Co2FeS4 in Fd-3m by DFT (r2SCAN) (remark: without LO-TO splitting) => highest zone-center phonon frequency 387 cm⁻¹
LiSr3TaO6 in R-3c by DFT (r2SCAN) (remark: without LO-TO splitting) => highest zone-center phonon frequency 748 cm⁻¹
ScFeGe in P-62m by DFT (r2SCAN) (remark: without LO-TO splitting) => highest zone-center phonon frequency 296 cm⁻¹
Sr4P2O in Cmce by r2SCAN+rVV10 (remark: without LO-TO splitting) => highest zone-center phonon frequency 465 cm⁻¹